First-principles data

r²SCAN run on amorphous InGaZnO4 (cooled at 3 K/ps), O atom (bonded to 2 In, 1 Ga and 1 Zn; 3.02 Å from the defect) at an O vacancy holding one H (charge +1; as H on metal; the missing O was bonded to 2 In and 1 Ga; nearest metals Ga at 1.9 Å, In at 2.0 Å, In at 2.4 Å, Ga at 3.3 Å and Zn at 3.4 Å) (remark: not checked against measurements; a learned potential made the glass; without the cell's charged background, about 0.2 eV higher per unit of positive charge; with the core hole its sign may differ) finished: ΔE_B(O 1s, initial state) with respect to the pristine-film O average = 0.17 eV, initial-state ΔBE(O 1s) vs. the same atom without the defect = 0.11 eV